{"formula": "GaAs", "sg": "F-43m, No. 216", "case": "ordered substitutional alloy with C occupying 1/8 of the As sites, neutral Ga8As7C supercell, space group F-43m, uniaxial tension along [111], all other stress components relaxed", "xc": "r2SCAN", "bond distance r_Ga–As (bond with the largest elongation, ε_tensile = 0%) [Å]": 2.501, "bond distance r_Ga–As (bond with the largest elongation, ε_tensile = 1%) [Å]": 2.517, "bond distance r_Ga–As (bond with the largest elongation, ε_tensile = 2.5%) [Å]": 2.544, "bond distance r_Ga–As (bond with the largest elongation, ε_tensile = 5%) [Å]": 2.596, "bond distance r_Ga–As (bond with the largest elongation, ε_tensile = 7.5%) [Å]": 2.663, "bond distance r_Ga–As (bond with the largest elongation, ε_tensile = 10%) [Å]": 2.761}